Simulation summary

According to DFT (r2SCAN), Fe_Nb in columbium (Nb) (1 in 32) has a substitution energy of 0.65 eV. At the DFT-LDA level, Ga_Ge (site 4 of 4) in ordered GeS₀.₂₅Se₀.₇₅ [P2₁] (1 in 16) (remark: doubtful: it includes the strain energy of another functional's geometry) shows a substitution energy of 0.03 eV. According to PET-OMat-S (machine-learned potential), Ta substituting for Ti in TiPtS4 [P-3m1] (1 in 4) (remark: doubtful: it includes the strain energy of another functional's geometry) has a substitution energy of 0.61 eV. At the rSCAN level, Pb substituting for Al (site 3 of 3) in CuAl5 [P-3m1] (1 in 20) (remark: doubtful: it includes the strain energy of another functional's geometry) shows a substitution energy of 1.95 eV. At the PET-OMat-S (machine-learned potential) level, Fe substituting for Ni (16-fold site) in TaNi5 [F-43m] (1 in 20) shows a substitution energy of 0.30 eV. According to hybrid DFT (HSE06), Ga_Si (4-fold site) in cobalt silicide Co₃Si₇ [Im3̄m] (1 in 28) (remark: doubtful: it includes the strain energy of another functional's geometry) has a substitution energy of -0.20 eV. At the DFT (r2SCAN) level, Ga substituting for Cd in Ag2CdSiSe3Te [Cm] (1 in 4) (remark: doubtful) shows a substitution energy of 1.01 eV. At the N12 level, P_C in Sc₄C₂SSe [P6̄m2] (1 in 8) (remark: doubtful: it includes the strain energy of another functional's geometry) shows a substitution energy of -1.68 eV. At the r²SCAN+rVV10 level, Pb_Sn (4-fold site) in Ca₂Rh₄GaSn₃ intermetallic [C222] (1 in 9) shows a substitution energy of 0.91 eV. According to OFR2, Nb_Te in Fr₄TeO₅ [I4] (1 in 4) (remark: doubtful: it includes the strain energy of another functional's geometry) has a substitution energy of -4.75 eV. According to hybrid DFT (HSE06), Al_Zn (site 6 of 6) in zinc monoxide (ZnO) [P3m1] (1 in 18) (remark: doubtful: it includes the strain energy of another functional's geometry) has a substitution energy of -2.46 eV. At the DFT (PBEsol) level, Fe_Ir in Mo₃Ir intermetallic [Pm3̄n] (1 in 8) shows a substitution energy of 0.53 eV. At the DFT (r2SCAN) level, Cr_Mo in tungsten molybdenum telluride W₂MoTe₆ [P6̄m2] (1 in 4) (remark: doubtful: it includes the strain energy of another functional's geometry) shows a substitution energy of 1.09 eV. According to AM05, Cd_Ti in macedonite (lead(II) titanate) (1 in 8) (remark: doubtful: it includes the strain energy of another functional's geometry) has a substitution energy of 8.57 eV. According to MS-PBEl, O_N (next to 6 Ta) in Ta₂NbCN₂ [P3m1] (1 in 8) has a substitution energy of -1.56 eV. At the SG4 level, Sc_Ta (site 2 of 2) in ordered Ta₀.₈Nb₀.₂Ir [P4/mmm] (1 in 16) (remark: doubtful: it includes the strain energy of another functional's geometry) shows a substitution energy of 0.07 eV. At the DFT (r2SCAN) level, Pd_Fe (8-fold site) in iron aluminum silicide Fe₃Al₂Si₃ [P1̄] (1 in 12) shows a substitution energy of 0.48 eV. At the HSE06+D3(BJ) level, Fe_Ga (site 1 of 4) in In₄Ga₄SSe₇ [Cm] (1 in 8) shows a substitution energy of 1.12 eV. At the DFT (r2SCAN) level, As substituting for N in Ti4SnSiN2 [P-6m2] (1 in 8) shows a substitution energy of 4.24 eV. At the MACE-MPA-0 (machine-learned potential) level, N_O in lanthanum bismuth oxide La₃BiO [R3̄m] (1 in 9) shows a substitution energy of 2.91 eV. According to DFT (r2SCAN), Ti substituting for Sc (site 1 of 2) in Sc2GaAl3N6 [P4mm] (1 in 8) has a substitution energy of 0.57 eV. At the hybrid DFT (HSE06) level, S substituting for Se in Sr3Sc2Cu2O5Se2 [I4/mmm] (1 in 4) (remark: doubtful: it includes the strain energy of another functional's geometry) shows a substitution energy of -0.02 eV. At the DFT (PBEsol) level, Ag_Cu in MgPd₉Cu₂ intermetallic [P4/mmm] (1 in 8) shows a substitution energy of 0.22 eV. At the DFT (r2SCAN) level, Ti_Mo in tetragonal strontium molybdate(VI) (1 in 4) (remark: doubtful) shows a substitution energy of 2.32 eV. According to DFT (r2SCAN), As substituting for Te (site 5 of 7) in MgCd5HgTe7 [P1] (1 in 14) has a substitution energy of 1.63 eV. At the PET-OMAD-S (machine-learned potential) level, Ta substituting for Bi in skippenite (Bi2Se2Te) [R-3m] (1 in 14) (remark: doubtful: it includes the strain energy of another functional's geometry) shows a substitution energy of 0.14 eV. At the hybrid DFT (HSE06) level, Ag_Cu in copper indium ditelluride (CuInTe₂) [I4̄2d] (1 in 8) shows a substitution energy of 0.13 eV. According to SevenNet-0 (machine-learned potential), Sn substituting for As (site 1 of 6) in In5Ga3As8 [Pmm2] (1 in 16) has a substitution energy of 0.79 eV. At the DFT-LDA level, Sn_As (next to 3 Al and 1 In) in In₂Al₄As₃Sb₃ [P1] (1 in 6) (remark: doubtful: it includes the strain energy of another functional's geometry) shows a substitution energy of 1.31 eV. According to hybrid DFT (HSE06), Ni_Co (next to 4 Al, 4 Co and 4 Ta) in TaNbCo₃Al₃ intermetallic [P4mm] (1 in 12) (remark: doubtful) has a substitution energy of -0.17 eV. At the DFT-LDA level, Rh substituting for Ir in IrPt3 [Pm-3m] (1 in 8) (remark: doubtful: it includes the strain energy of another functional's geometry) shows a substitution energy of -0.36 eV. According to DFT (PBEsol), S_F (2-fold site) in yttrium cobalt fluoride YCoF₅ [C2/c] (1 in 20) has a substitution energy of 4.35 eV.